r2SCAN+rVV10 run on am-HfO₂ with 6.7 F per nm² of surface, ligand transfer F* + Zn(C2H5)2 → C2H5* + ZnF(C2H5), which hands C2H5 to a top Hf atom (originally bonded to 5 F and 1 O), 1.19 nm² cell (remark: one patch of a glass that a learned potential made; the surface is metastable, as it has a lower form) finished: new C–Hf bond length in the product = 2.19 angstrom